DFT results

crystal; symmetry; system; functional; remark; surface formation energy [J m-2]
LiNbO3-type FeInO3; -; (11-20) face; DFT (r2SCAN); -; 1.38
Mn3FeB2; Fmm2; (201) surface; DFT (r2SCAN); -; 2.78
Ni4PdPt; Pmm2, orthorhombic; (001) face; DFT (r2SCAN); -; 1.88
Li15Mn4O(PO4)3P4; P-42m; (100) surface; DFT (r2SCAN); perhaps lowered by a distortion; 1.40
Rb3Li(BF4)4; Pm; (010) surface; DFT (r2SCAN); -; 0.16
Heusler Co2FeIn; -; (311) face; DFT (r2SCAN); -; 1.68
Li5BO4; Pbca, orthorhombic; (011) face; DFT (r2SCAN); -; 0.79
Hf2B2Bi; P-6m2, hexagonal; (0001) face; DFT (r2SCAN); -; 0.29
Ca3Zn2S5; Pnma; (100) surface; DFT (r2SCAN); -; 0.45
spinel MgAl2Se4; -; (100) face; r²SCAN+rVV10; -; 0.58
Na2HgGe; Cmcm, orthorhombic; (111) face; r²SCAN+rVV10; perhaps lowered by a distortion; 0.52
CdV2O6; Pbcn; (010) surface; DFT (r2SCAN); -; 0.52